crystal & case & functional & quadrupole coupling eQVzz/h of ¹¹B [MHz] & net spin on the atom (in its Voronoi cell) [electrons] \\
\hline
cubic boron nitride & carbon incorporated on the boron sublattice paired with a boron vacancy, charge -1, spin 1/2, about Cs symmetry, nucleus: B with 4 N at 1.48 to 1.60 Å, 3.05 Å from the atom with the most spin, mean of 2 alike & r2SCAN on HSE06 geometries & -1.22 & -0.002 \\